| Crystal | Symmetry | Method | Cell volume per atom [Å³/atom] |
|---|---|---|---|
| Nb5VSn2 | P-4m2, no. 115 | DFT (PBE) | 18.3 |
| Mg3Al2Cd2 | Cm | PET-OMat-S (machine-learned potential) | 20.7 |
| HfTiGe2Si2 | C2, no. 5 | PET-OMAD-S (machine-learned potential) | 15.7 |
| Sr2HfO4 | Pbam | PET-OMAD-S (machine-learned potential) | 14.5 |